Computed values

According to r2SCAN+rVV10, a chemically disordered alloy of InxAl1−xSb (x = 0.889) [F-43m] has a formation energy of -0.20 eV/atom.